First-principles data

At the r2SCAN+rVV10 level, BaP3 [P21/c] shows an elastic stiffness constant C46 of 4.2 GPa.
At the r2SCAN+rVV10 level, Sn2GeTe3 [Pm] shows an average volume of tin atoms by Bader partitioning of 25.6 Å³, an average volume of germanium atoms by Bader partitioning of 22.7 Å³ and an average volume of tellurium atoms by Bader partitioning of 36.7 Å³.